{"compound": "Ru2PAs", "space_group": "Pmn21, #31", "system": "(100) surface plane, 8.0 Å slab", "method": "PBEsol", "density of electronic states g(E) within roughly 0.2 eV on either side of the Fermi level [states/eV per atom]": 0.649}
{"compound": "AlTa", "space_group": "R-3m, #166", "method": "PBE", "density of electronic states g(E) within roughly 0.2 eV on either side of the Fermi level [states/eV per atom]": 0.641, "average Fermi velocity [10⁵ m/s]": 4.751}
{"compound": "Bi2Ca", "space_group": "Cmcm, #63", "system": "(001) surface plane, 4.5 Å slab", "method": "PBEsol", "density of electronic states g(E) within roughly 0.2 eV on either side of the Fermi level [states/eV per atom]": 0.821}
{"compound": "Ga2Li3", "space_group": "R-3m, #166", "method": "WC", "density of electronic states g(E) within roughly 0.2 eV on either side of the Fermi level [states/eV per atom]": 0.186}
{"compound": "delta-WN", "space_group": "P-6m2", "method": "rev-vdW-DF2", "density of electronic states g(E) within roughly 0.2 eV on either side of the Fermi level [states/eV per atom]": 0.500, "average Fermi velocity [10⁵ m/s]": 7.179}
{"compound": "rock-salt indium(III) nitride", "space_group": "Fm-3m, #225", "system": "(001) surface plane, 9.4 Å slab", "method": "LDA (VWN)", "remark": "doubtful", "density of electronic states g(E) within roughly 0.2 eV on either side of the Fermi level [states/eV per atom]": 0.120}
{"compound": "NbTa2C3", "space_group": "Immm, #71", "system": "(010) surface plane, 9.0 Å slab", "method": "PBE+rVV10L", "density of electronic states g(E) within roughly 0.2 eV on either side of the Fermi level [states/eV per atom]": 0.298}
{"compound": "IrMoO5", "space_group": "Amm2", "system": "(110) surface, 6.8 Å film", "method": "SCAN", "density of electronic states g(E) within roughly 0.2 eV on either side of the Fermi level [states/eV per atom]": 0.292}
{"compound": "AuSe", "space_group": "C2/m", "system": "(010) surface, 5.6 Å film", "method": "r2SCAN", "density of electronic states g(E) within roughly 0.2 eV on either side of the Fermi level [states/eV per atom]": 0.471}
{"compound": "Al5Mo", "space_group": "P6322, #182", "system": "(10-10) surface plane, 12.8 Å slab", "method": "PBEsol", "density of electronic states g(E) within roughly 0.2 eV on either side of the Fermi level [states/eV per atom]": 0.357}
{"compound": "GeSiC", "space_group": "P3m1, #156", "system": "(11-20) surface plane, 5.0 Å slab", "method": "PBE", "density of electronic states g(E) within roughly 0.2 eV on either side of the Fermi level [states/eV per atom]": 0.456}
{"compound": "PdNiAg2", "space_group": "Pmmm", "system": "(110) surface, 6.9 Å film", "method": "PBE", "density of electronic states g(E) within roughly 0.2 eV on either side of the Fermi level [states/eV per atom]": 1.034, "spin polarisation of the electronic states near the Fermi level [%]": -69.46, "max. atomic spin moment m_s [Bohr magnetons]": 0.674}